Formula & System & Method & Remark & Result \\
\hline
3C-silicon carbide & Al$_\text{i}$, charge state +3, free-carrier scattering neglected & HSE06 (partly with r²SCAN force constants) + T-matrix and Boltzmann transport & the same calculation in r2SCAN missed its lab check on dopants that give free carriers; the defect's scattering is probably a little low; may not be converged in the phonon mesh & threshold defect concentration (lowering the lattice thermal conductivity at 300 K by 10%) 6.6e+18 cm⁻³; threshold defect concentration (lowering the lattice thermal conductivity at 300 K by 50%) 1.4e+20 cm⁻³ \\
chlorine incorporated on the silicon sublattice at the [1$\bar{1}$0]-axis (112) symmetric tilt grain boundary of C11b-phase MoSi$_{2}$ & solute coverage of 1.22 nm⁻² & PBEsol + Landauer transport & the same calculation in r2SCAN missed its lab check on pure metals' clean boundaries; may not be converged; sensitive to the cell, as the crystal has few channels & specific resistance added to the clean boundary's 2.3 fΩ m²; specific resistance 16.0 fΩ m²; mean electron reflection probability 69.7 %; Landauer conductance per area 0.04365 ×10¹⁵ S/m² \\
W(CH$_{3}$)$_{2}$ on the (110) surface of tungsten & - & r²SCAN+rVV10//rev-vdW-DF2 & the same calculation in rev-vdW-DF2 missed its lab check & formation energy (against W(s), CH4(g) and H2(g)) 0.73 eV \\
gas-phase dissociative electron attachment e⁻ + GeH3Et → GeH2Et + H⁻ & - & ωB97M-V//ωB97X-D3(BJ) & not checked against measurements & thermochemical threshold energy at 0 K 2.80 eV \\
IrO(CH$_{2}$CHCHCH$_{2}$)(a) → IrO(a) + CH$_{2}$CHCHCH$_{2}$(a) on the iridium (211) surface & - & r²SCAN+rVV10//rev-vdW-DF2 & the same calculation in rev-vdW-DF2 missed its lab check; the barrier may be far too high, as the path may not begin at the reactant's lowest pose & activation barrier from the adsorbed reactant 0.48 eV \\
N_O in amorphous In-Ga-Zn-O (In:Ga:Zn = 1:1:4) & at an O site with original Zn–O bond lengths of 1.99, 2.03, 2.04 and 2.09 Å & r²SCAN & a learned potential made the glass; not checked against measurements, and a related check on crystals missed; the RPA puts such levels lower in energy; one site in one model & transition level below conduction band (+1/-1) 0.82 eV \\
amorphous GeO2 & reaction Ge-O + H2 → Ge-H + H-O of one molecule with one Ge-O bond, at the bond with the lowest transition state found & r²SCAN+rVV10 & barely checked against measurements; a learned potential made the glass; probably about 0.2 eV too low, to judge by coupled cluster on molecules; reducing the cations instead may be far more favourable & activation barrier (from the molecule's lowest state beside the bond) 1.42 eV \\
AlMe3 adsorbed on a free monolayer of WS2 & molecular adsorption, coverage 0.72 nm⁻² & HSE06-D3//r²SCAN+rVV10 & not checked against measurements & adsorption energy (against half a free Al2Me6 molecule) -0.28 eV \\